* AgNiCl4 (P1): r2SCAN+U maximum atomic magnetic moment μ_max 1.68 μB, magnetisation μ_0M 0.00 T, energy gain of the FM state over the most stable alternative spin configuration -2 meV per magnetic atom
* trirutile CrTa₂O₆ (P4₂/mnm): r²SCAN ΔH_f -2.85 eV per atom